Simulation summary

* ScBr$_3$ (R$\bar{3}$, no. 148): rVV10 theoretical E$_{gap}$ 2.7 eV [experiment: optical gap 3.5 eV (p to d band edge, approximate, optical absorption)]
* TaLaSi$_3$ (11$\bar{2}$0) surface (P6$_3$/mmc, no. 194), thickness t = 12.4 Å: HSE theoretical E$_{gap}$ 0.0 eV